Q: What does a mean-field microkinetic model on optB88-vdW//rev-vdW-DF2 (worse than guessing on published processes) give for the thermal ALD cycle CoH(PF$_3$)$_4$ → purge → SiH$_2$I$_2$ → purge for CoSi$_2$ on the Si-terminated (111) surface of CoSi$_2$ (doses: 10 Pa for 2 s then 100 Pa for 10 s, with 5 s purges) (remark: this model missed its lab check; growth from the precursor alone may be false; no growth of CoSi2; that may be false, as this functional puts deposition too far uphill)?
A: The net Co GPC at 100 °C is 0.00 atoms/nm², the net Si GPC at 100 °C is 0.00 atoms/nm², the net Co GPC at 200 °C is 0.00 atoms/nm² and the net Si GPC at 200 °C is 0.00 atoms/nm².

Q: What does a mean-field microkinetic model on RPBE//rev-vdW-DF2 (worse than guessing on published processes) give for thermal ALD of Co on Co(0001) from Co(CO)3(NO), then H2O2 (doses: 10 Pa for 2 s then 100 Pa for 10 s, with 5 s purges) (remark: this model missed its lab check; the model has no sink for the precursor's carbon, so any that stays limits growth; self-limited growth)?
A: The net Co GPC at 200 °C is 0.17 atoms/nm² and the net Co GPC at 300 °C is 4.3 atoms/nm².